PBE0-D3(BJ)//ωB97X-D3(BJ) predicts that the removal of NH3 from gaseous Cr(CO)4(NH3) to leave Cr(CO)4 (remark: not checked against measurements) has a BDE at 0 K of 1.37 eV.

rev-vdW-DF2 predicts that the band of the Hf-N stretch of N bonded to two C and Hf (mixed with the N-C stretch of CH2 bonded to C and N; the 2nd highest in wavenumber of 3 such; one mode per cell) at the reacting site after the step O-H* + Hf(NEtMe)4 → O-Hf(NEtMe)3* + HNEtMe on amorphous SiO2 with 4.1 OH/nm² (1.5 nm² cell) (remark: such values missed their lab check in r2SCAN+rVV10; one small patch, and a learned potential made the glass; the product may have lower forms) has a vibrational frequency in the harmonic approximation of 517 1/cm.

HSE06 gives a Co-for-La substitution in A-La2O3 (net spin 5 μB at charge +1 and 4 μB at charge 0) (remark: the host also self-traps holes; such energies were too low in their lab check) a vertical optical transition energy for hole ionization at q = +1 of 2.12 eV.

r2SCAN ΔSCF on r2SCAN+rVV10 geometries gives a surface Pt atom (bonded to 9 Pt, and to Cl and Mo of the adsorbate; 0.1 Å above the adsorbate-free surface's top heavy atom) beside intact adsorbed MoO2Cl2 on bare Pt(111) slab (coverage 0.94 per nm²) (remark: its lab check passed, but had no case like this; partly dissociated, with a bond stretched by over 18%) a Pt 4f7/2 binding energy (referenced to the Fermi level, calibrated to one measured line) of 70.95 eV, a platinum 4f7/2 core-electron binding energy shift (ΔCEBE) from the same level in the substrate of -0.11 eV, an initial-state component of the Pt 4f7/2 binding energy shift with respect to the substrate line of -0.24 eV and a relaxation contribution to the Pt 4f7/2 chemical shift with respect to the substrate peak of 0.13 eV.

r²SCAN predicts that amorphous GeSe with one added Ni atom (charge +2, mean over cells' lowest sites) (remark: a learned potential made the glass) has an electrons lost by Ni according to Bader charge analysis of 0.10 e and a net magnetic moment (spin) of 0.0 Bohr magnetons.

DD-RSH-CAM predicts that a Mo-for-Mg substitution in MgZnO2 (Pmc2_1, no. 26) (an ordered alloy) (remark: a further charge may be stable) has a maximum stable charge state of 4 e and a lowest stable charge state q of 0.00 e.

optB86b-vdW on r2SCAN geometries gives an Al-for-Rh substitution in RhSi (Pnma, no. 62) (remark: not checked against measurements) a solution energy of Al relative to bulk Al and bulk Rh of 1.59 eV.

RPBE predicts that V2AlC (P63/mmc) (MAX-phase structure, in shear on (0001) along [2-1-10], other stresses relaxed) has a τ_true at shear strain γ = 1.4% of 2.00 GPa, a τ_true at shear strain γ = 3.5% of 4.92 GPa, a τ_true at shear strain γ = 7% of 9.28 GPa, a τ_true at shear strain γ = 10.5% of 12.5 GPa, a τ_true at shear strain γ = 12.2% of 13.4 GPa and a τ_true at shear strain γ = 14% of 13.8 GPa.

r2SCAN on r2SCAN+rVV10 geometries gives reacted H2Se (split into Se (on W) and 2 × H (on W)) on bare W(110) (coverage 0.88 per nm²) (remark: other products may be lower) a work function with the adsorbate present of 4.81 eV.

HSE06 on r2SCAN geometries gives a Ga atom (bonded to 4 O; 3.28 Å from the defect) at an O vacancy holding one H (charge -1; as H on metal; the missing O was bonded to 1 In, 1 Ga and 1 Zn; nearest metals Ga at 1.5 Å, Zn at 1.7 Å, In at 2.3 Å, Zn at 3.0 Å and Zn at 3.3 Å) in low-density non-crystalline InGaZnO4 (mass density 5.24 g/cm³) (remark: such values missed their lab check; a learned potential made the glass; it may ionize in a larger cell; metals trap two of the electrons, and in HSE06 such forms are almost never as stable as charge +1; the sign means little, as η is near 1) a gallium-71 quadrupolar coupling C_Q of 10.9 MHz.

HSE06 predicts that a Co interstitial defect in B-Ta2O5 (remark: a lower state may be missing; a charge may not be stable; the carriers may be the host's own; a further charge may be stable; this method missed its lab check) has a maximum stable charge state of 5 e.

r2SCAN on r2SCAN+rVV10 geometries predicts that a surface O atom (bonded to Ga, and to Hf of the adsorbate; 0.1 Å below the adsorbate-free surface's top heavy atom) beside reacted HfCp(NMe2)3 (turned into C11H25HfN3 (with H2 from the slab, on O)) on hydroxylated β-Ga2O3(010) surface with 5.8 terminal and 5.8 bridging OH groups per nm² (coverage 0.73 per nm²) (remark: other products may be lower) has an atoms-in-molecules (AIM) charge on O in the ground state of -1.26 e and a net Bader charge of the core-ionized oxygen atom, core-hole charge included of -0.76 e.

RPBE on rescaled r2SCAN geometries gives a freestanding 1.76-nm-thick (110)-oriented thin film of Os2Al3 (I4/mmm, no. 139) (8 atomic layers, 300 K, current along [1-10]) (remark: not checked against measurements) a ballistic conductance per unit width at E − EF = -0.2 eV of 13.7 G₀/nm, a ballistic conductance per unit width at E − EF = -0.1 eV of 14.0 G₀/nm, a ballistic conductance per unit width at E − EF = +0.1 eV of 9.29 G₀/nm and a ballistic conductance per unit width at E − EF = +0.2 eV of 7.66 G₀/nm.

r2SCAN on HSE06 geometries gives an Y-for-Al substitution adjacent to interstitial O in corundum (Al2O3) (charge +1, spin 1/2, about C1 symmetry, nucleus: O with 1 O at 1.32 Å, 2 Al at 1.90 to 2.09 Å and 1 Y at 2.44 Å, 1.32 Å from the atom with the most spin) a ¹⁷O NQCC of -14.8 MHz and a Voronoi spin population of the atom of 0.261 electrons.

r2SCAN+rVV10//rev-vdW-DF2 gives CHCHNH2* → CHCHNH* + H* on the Al-terminated Ni2Al3(10-11) surface (remark: not checked against measurements) a surface reaction energy ΔE, each adsorbate in its own cell of -0.55 eV.

r2SCAN ΔSCF gives an O-for-As substitution adjacent to an O-for-As substitution in cubic AlAs (charge +2, atom: O with 3 Al at 1.89 to 1.93 Å, part of the defect) (remark: such values missed their lab check; one k-point can split like atoms by about 0.3 eV) an O 1s core-level shift with respect to O_As in the +1 charge state of 0.25 eV, an initial-state component of the O 1s XPS chemical shift, referenced to oxygen substituting for arsenic in the +1 charge state of 0.17 eV and a final-state relaxation contribution to the O 1s BE shift (reference: O on the As sublattice at charge +1) of 0.08 eV.